Q: What does HSE06 on r2SCAN geometries give for an O atom (bonded to 3 In and 1 Zn; to 2 In and 1 Zn without the defect; 3.25 Å from the defect) at an O vacancy (charge +2; the missing O was bonded to 3 In and 1 Zn; nearest metals Zn at 1.3 Å, In at 2.3 Å, In at 2.4 Å, In at 2.9 Å and Zn at 3.2 Å) in a-In-Zn-O (cation ratio In:Zn = 5:1) (remark: such values missed their lab check; a learned potential made the glass; includes a lasting rearrangement of the glass)?
A: The quadrupole coupling C_Q of ¹⁷O is -3.66 MHz.

Task: estimate the r2SCAN with half a core hole result for an O atom (neighbours Zn at 1.97 Å (which has 4 O), Zn at 2.02 Å (4 O), Zn at 2.04 Å (4 O), In at 2.22 Å (6 O)) in a-In-Zn-O (cation ratio In:Zn = 1:3) (non-defective cell, melt-quench realization 5, spectrum broadened by 1 eV, photon energies calibrated using the experimental ZnO peak) (remark: such values missed their lab check; a learned potential made the glass).
Answer: onset of the O K-edge absorption (where the cross-section reaches 0.25 Mb) 531.85 eV, centroid of the O K-edge absorption (over 528 to 548 eV) 538.35 eV, peak energy of the O K-edge absorption (1st of 2 peaks) 536.4 eV and peak energy of the O K-edge absorption (2nd of 2 peaks) 544.9 eV